MACE-MPA-0 (machine-learned potential) gives rutile TaO2 [#136] a formation energy of -2.7 eV per atom.

DFT-r2SCAN gives Hf4PtCd [#12] a formation energy of -0.4 eV per atom.

DFT-r2SCAN predicts that GeSi5C6 [P3m1] (remark: doubtful: it includes the strain energy of another functional's geometry) has a formation energy of -0.2 eV per atom.

BLYP gives CdZnS2 [P-4m2] a formation energy of -0.8 eV per atom.

DFT-PBE predicts that Lu12MnFe2Pb2 [#139] has a formation energy of -0.2 eV per atom.

DFT-PBEsol predicts that LiAlCo4Se8 [#216] has a formation energy of -0.5 eV per atom.

DFT-PBEsol gives MgCdZnTe3 [#156] a formation energy of -0.5 eV per atom.

PET-OMAD-S (machine-learned potential) gives InBiTe [#156] a formation energy of -0.1 eV per atom.